Simulation summary

When a Zn atom (with a share of the trapped electrons; neighbours O at 1.96, 2.07 and 2.16 Å; nearest metal Ga at 2.42 Å; 1.78 Å from the defect) at an O vacancy with one H 2.2 Å away (charge -1; as H on metal; the missing O was bonded to 1 In, 1 Ga and 2 Zn; the metals nearest to the vacant site are Ga at 1.7 Å, Zn at 1.8 Å, Zn at 2.3 Å, In at 2.4 Å and Zn at 2.9 Å) in amorphous InGaZnO₄ generated with a cooling rate of 3 K/ps is calculated with LAK ΔSCF on r²SCAN geometries (remark: not checked against measurements; a learned potential made the glass; metals trap two of the electrons, and in HSE06 such forms are almost never as stable as charge +1; without the cell's charged background, about 0.2 eV higher per unit of positive charge), the Zn 2p core-level shift (CLS) from the mean Zn binding energy in the pristine film is -0.04 eV.